Simulation summary

Formula	Space group	System	Method	Electron affinity by HSE06 [eV]	Ionisation energy by HSE06 at the most stable face [eV]
Mg4Mo2O9	C2/c	(10-2) surface	HSE06, as a correction to r2SCAN	3.78	5.62